Simulation summary

W_i in antimonselite (Sb2Se3) was studied in r²SCAN+rVV10, where its nearest-neighbor W-Se distance (charge state +6) equals 2.31 Å, its nearest-neighbor W-Se distance (charge state +5) equals 2.30 Å, its nearest-neighbor W-Se distance (charge state +4) equals 2.38 Å, its nearest-neighbor W-Se distance (charge state +3) equals 2.53 Å, its nearest-neighbor W-Se distance (charge state 0) equals 2.27 Å and its nearest-neighbor W-Se distance (charge state -1) equals 2.46 Å.